Computed values

| formula | symmetry | case | method | remark | result |
|---|---|---|---|---|---|
| hydroxylated hexagonal La2O3(0001) surface at a coverage of 10.0 OH nm⁻² | - | surface O atom (bonded to 3 La, and to Al of the adsorbate; 0.7 Å below the adsorbate-free surface's top heavy atom) beside the adsorbed product of the step O-AlMe(OiPr)* + H2O → O-Al(OH)(OiPr)* + CH4 (earlier: AlMe2(OiPr) monomer binds at O-H and loses Me as CH4), areal coverage of 0.83 per square nanometer | r2SCAN ΔSCF on r2SCAN+rVV10 geometries | its lab check passed, but had no case like this; one of several forms of this termination; the surface is metastable, as it has a lower form; the substrate's O line converged slowly; the product may have lower forms | initial-state part of the O 1s shift (relative to the substrate's own line) 0.18 eV |
| bare anatase TiO2(101) | - | surface Ti atom (bonded to 5 O, and to F of the adsorbate; 0.6 Å below the adsorbate-free surface's top heavy atom) beside reacted ClF3 (split into ClF2 (on O) and F (on Ti)), coverage 0.86 per nm² | PBEsol ΔSCF on r2SCAN+rVV10 geometries | its lab check passed, but had no case like this; other products may be lower; less sure, as electrons probably drifted into a level that the hole pulls down; less sure for a transition metal in a compound | core-level Ti 2p3/2 binding-energy shift (relative to the substrate's own line) 0.30 eV |
| 3C-SiC | F-43m | C on Si's site next to interstitial H, 3C polytype, charge 0, C3v symmetry, local vibrational mode: the highest of 5, mainly a stretch of C-H | r²SCAN | - | share of the mode's kinetic energy (on the defect's H) 0.93; share of the mode's kinetic energy (on a C 1.10 Å from the defect's H) 0.07; angle of the motion from a ⟨111⟩ direction (for the defect's H) 0 degrees |
| Al8 As7 Sb1 | F-43m | fluorine atom occupying an arsenic lattice site, ordered alloy, 24g, Al×4 at 2.47 Å on average | r2SCAN with HSE06 band edges | - | zero phonon line (electron capture at charge +2) 0.86 eV; relaxation energy (electron capture at charge +2) 0.34 eV; mean phonon energy (electron capture at charge +2) 16 meV; lower bound on the Huang Rhys factor (electron capture at charge +2) 20.4; classical barrier to nonradiative capture (electron capture at charge +2) 0.21 eV; emission width at 300 K (electron capture at charge +2) 0.32 eV |
| β-silicon nitride | - | carbon–hafnium defect pair (C_Si–Hf_Si), charge +1, spin 1/2, about C1 symmetry, nucleus: C with 3 N at 1.34 to 1.39 Å, part of the defect, 2.67 Å from the atom with the most spin | HSE06 | - | isotropic ¹³C hyperfine coupling a 0.07 MHz; axial ¹³C hyperfine coupling b (A∥ = a + 2b) 0.77 MHz; net spin on the atom (in its Voronoi cell) 0.000 electrons |
| gas-phase dissociative ionization e⁻ + Pd(OH)(hfac) → Pd(OH)⁺ + hfac + 2 e⁻ | - | hfac: hexafluoroacetylacetonato | ωB97M-V//ωB97X-D3(BJ) | not checked against measurements | thermochemical threshold energy at 0 K 11.79 eV |
| clean Pt(111) | - | C atom (bonded to 2 O and C) of intact adsorbed acetic acid, areal coverage of 0.94 per square nanometer | PBEsol ΔSCF on r2SCAN+rVV10 geometries | not checked against measurements | core-level C 1s binding-energy shift (relative to C bonded to 2 O and C in gaseous AcOH, after adding the adsorbate-free surface's work function) -1.70 eV |
| niobium nitride (NbN) | P-6m2 | vacancy-assisted osmium migration, on the Nb sublattice, in a pair with one Nb vacancy | RPBE on r2SCAN geometries | not checked against measurements | solute-vacancy binding energy (positive if they attract) 1.39 eV |
| OH-covered β-Ga2O3(010) (terminal hydroxyl density 5.8 nm⁻², bridging hydroxyl density 5.8 nm⁻²) | - | surface O atom (bonded to H and Ga, and to Ti of the adsorbate; 0.4 Å below the adsorbate-free surface's top heavy atom; one of 2 alike) beside the adsorbed product of the step O-H* + Ti(OiPr)4 → O-Ti(OiPr)3* + iPrOH, areal coverage of 0.73 per square nanometer | r2SCAN on r2SCAN+rVV10 geometries | the product may have lower forms | Bader charge of O (ground state) -1.28 e; Bader charge of O (with the core hole, counting its charge) -0.99 e |
| aqueous complexation reaction [Ce(H2O)8]³⁺ + C5HF6O2⁻ = [Ce(C5HF6O2)(H2O)6]²⁺ + 2 H2O | - | ligand, in any protonation state: hexafluoroacetylacetonate | r2SCAN-D4/SMD//B3LYP-D4 with 12 explicit outer waters | the same calculation in ωB97M-V/SMD missed its lab check; the method's mean absolute error on like measurements is 2.9 log units; Ce's f orbital was held fixed, which can move it by several kJ/mol | log10 of the binding constant at 25 °C 7.8 |
| dissociation of adsorbed CH3CH2I into adsorbed CH3CHI and H on Ni(111) | - | - | RPBE//rev-vdW-DF2 | the path may rise further; only an estimate, as no saddle converged; a reactant or product has no intact minimum; further bonds break past the saddle | activation barrier from the adsorbed reactant 0.51 eV; energy of the transition state relative to the gas-phase reactant 0.36 eV |
| alpha-quartz SiO2 | P3221 | Ge on Si's site next to Hf on Si's site, charge -1, spin 1/2, about C1 symmetry, nucleus: Si with 4 O at 1.59 to 1.63 Å, 3.08 Å from the atom with the most spin | HSE06 | a lower, rearranged state exists; the isotropic part lacks core polarization | principal ²⁹Si hyperfine value (smallest in size) -9.11 MHz; principal ²⁹Si hyperfine value (middle in size) -9.57 MHz; principal ²⁹Si hyperfine value (largest in size) -11.7 MHz |
| coherent, periodic (110) multilayer of perovskite-phase BaTiO3 and BaSnO3 | - | 1 + 1 cation planes per period, cell relaxed to zero stress, P4mm | DD-PBE0 on r2SCAN+rVV10 geometries | not checked against measurements | computed band gap 4.4 eV |
| gas-phase ion-pair formation e⁻ + NbF5(NMe3) → NbF4(NMe3)⁺ + F⁻ + e⁻ | - | - | B2GP-PLYP-D3(BJ)//ωB97X-D3(BJ) | not checked against measurements | thermochemical threshold energy at 0 K 8.83 eV |
| Ge(100)-(2×1), with one H on each dimer atom, after adsorbing 18.8 O per nm² | - | reaction 1/2 O2(g) → O(surface), 1.28 nm² cell | r2SCAN+rVV10 | this method missed its lab check on metals; a rebuilt layer, which a real surface needn't reach | mean reaction energy (from zero up to this coverage) -2.70 eV; mean reaction energy (from 12.5 per nm² up to this coverage) -2.62 eV |
| zinc-blende ZnS | F-43m | vacancy of S next to a vacancy of S, charge +2 | r²SCAN | such values missed their lab check, which had only other elements | initial-state S 2p binding-energy shift from the perfect crystal (mean over 2 atoms 4.5 Å from the defect's centre) 0.57 eV; initial-state Zn 2p binding-energy shift from the perfect crystal (one atom 4.7 Å from the defect's centre) 1.27 eV; initial-state S 2p binding-energy shift from the perfect crystal (one atom 5.0 Å from the defect's centre) 0.56 eV |
| solid Lu(C13H32N3Si2)(hmds)2 (C13H32N3Si2 has SMILES CC(C)N=C([N-]C(C)C)N([Si](C)(C)C)[Si](C)(C)C) | - | molecular solid, P21/c, 4 f.u. per primitive cell, assumed isostructural with the cerium analogue | PBE0-D4//rev-vdW-DF2 | the same calculation in rev-vdW-DF2 missed its lab check on differences between like compounds | static sublimation energy (no vibrations) 134.8 kJ/mol; sublimation enthalpy at 298 K (estimated as the static energy minus 2RT) 129.8 kJ/mol; D4 dispersion part of the static sublimation energy 172.2 kJ/mol |
| combined attack by HF(aq) and H3O⁺(aq) on the SiON model cluster Si(OH)3-OSi(NH2)3 with rupture of the Si–O bond | - | associative mechanism, 3 additional explicit waters, preformed etchant complex at 1 mol/L | PBE0-D3(BJ)/SMD//B3LYP-D4 | this method missed its lab check | Gibbs energy of the reactant complex relative to the separated reactants (25 °C) -42.9 kJ/mol; Gibbs energy of the first transition state relative to the separated reactants (Si-F forms, 25 °C) -0.5 kJ/mol; Gibbs energy of the intermediate relative to the separated reactants (adduct, 25 °C) -33.7 kJ/mol; Gibbs energy of the second transition state relative to the separated reactants (Si-O breaks and H transfer, 25 °C) -8.1 kJ/mol; Gibbs energy of the product complex relative to the separated reactants (25 °C) -48.1 kJ/mol |
| P_Hf in a-Hf41Si11N48 | - | arithmetic mean over sites | PBEsol on r2SCAN geometries | not checked against measurements; a learned potential made the glass; some hops differ from the host atom's; only 1 site gave a value; sites were chosen for an easy hop of the host's atom | binding energy to a neighbouring Hf vacancy (positive if they attract) 0.11 eV; activation energy of the vacancy hop relative to Hf's own (barrier difference less binding) 0.14 eV |
| a-In–Ga–Zn–O with cation ratio In:Ga:Zn = 3:2:1 | - | O atom (bonded to 2 In, 1 Ga and 1 Zn; 3.51 Å from the defect) at an O vacancy (charge 0; the missing O was bonded to 1 In, 1 Ga and 1 Zn; nearest metals Zn at 1.5 Å, Ga at 1.7 Å, In at 2.5 Å, In at 3.1 Å and Ga at 3.4 Å) | HSE06 on r2SCAN geometries | such values missed their lab check; a learned potential made the glass | quadrupole coupling C_Q of ¹⁷O -2.97 MHz |
| zinc blende boron nitride | - | nitrogen-on-boron antisite defect, charge +1, spin 1/2, about C3v symmetry, nucleus: B with 4 N at 1.55 to 1.57 Å, 3.79 Å from the atom with the most spin, mean of 3 alike | HSE06 | - | quadrupole coupling eQVzz/h of ¹¹B 0.10 MHz; net spin on the atom (in its Voronoi cell) 0.004 electrons; net s spin on the atom (in its PAW sphere) 0.001 electrons; net p spin on the atom (in its PAW sphere) 0.003 electrons |
| otherwise hydrogen-terminated diamond(111) | - | reaction SiH2(g) → SiH2* (addition to dangling bonds; the Si atom bridges the two sites) at two neighbouring top atoms (bare C and bare C), 0.88 nm² supercell | r2SCAN+rVV10 | - | Bader charge of the reacting Si atom at the transition state 2.08 e |
| amorphous InGaZnO4 with 6.9 OH per nm² | - | band of the Si-O stretch of O bonded to Ga and Si (one mode per cell) at the reacting site before the step O-SiH2(NEt2)* + H2O → O-SiH2(OH)* + HNEt2 (earlier: SiH2(NEt2)2 binds at O-H and loses NEt2 as HNEt2), 1.2 nm² cell | rev-vdW-DF2 | not checked against measurements; one small patch, and a learned potential made the glass | infrared intensity (per cell, field normal to the surface) 17 km/mol |
| am-Al2O3 with a surface OH concentration of 7.2 per nm² | - | O atom (in a molecule with no bond to the surface; bonded to C; one of 6 alike) of intact adsorbed W(CO)6, areal coverage of 0.90 per square nanometer | PBEsol ΔSCF on r2SCAN+rVV10 geometries | its lab check passed, but had no case like this; one small patch, and a learned potential made the glass; the surface is metastable, as it has a lower form; a bond of the surface opens | core-level O 1s binding energy (from the vacuum level of the adsorbate-free surface, calibrated to one measured line) 538.84 eV; core-level O 1s binding-energy shift (relative to the substrate's own line) 2.80 eV |